DFT results

Within DFT-r2SCAN, In2ZnCuNaTe5 in P212121 is found to have a shear modulus of 17 GPa and a Young's modulus (Y) of 43 GPa.
Within r²SCAN, against HSE06's band edges, H_i in WMgN2 in R3m is found to have a donor depth below E_c of 0.58 eV, a depth of the deepest CTL from the closest band edge of 0.58 eV, an acceptor transition level relative to the valence band maximum of 1.11 eV and a H⁺ interstitial formation energy at the valence band edge of 2.66 eV.
Within DFT-r2SCAN, CuOs26Hf27 in Pm-3m (non-spin-polarized) is found to have a cell volume per atom of 17.1 Å³ per atom.
Within DFT-r2SCAN, Ir4Ti3Hf in I4/mmm is found to have a ρ of 14.61 g/cm³, an E_hull (compound itself excluded from the hull) of 73 meV atom⁻¹, a cohesive energy of 7.03 eV atom⁻¹ and a total density of states (TDOS) at E_F of 0.92 per eV per atom.